First-principles data

ordered Ba0.75Sr0.25 [C2/m]
functional: r2SCAN
minimum interatomic distance: 4.493 Å